First-principles data

Task: estimate the r2SCAN+U result for CoV(PO<sub>4</sub>)<sub>2</sub> (P2<sub>1</sub>/m).
Answer: electron mass (along a) 3.4 m_e